Simulation summary

According to DFT-LDA, the neutral Y vacancy (V$_\text{Y}$) (site 2 of 3) in orthorhombic Y$_{4}$As$_{3}$Te [Pmmm, #47] (32-atom cell, from the pure elements) (remark: doubtful: it includes the strain energy of another functional's geometry) has a defect formation enthalpy ΔH$_{f}$ of 4.19 eV.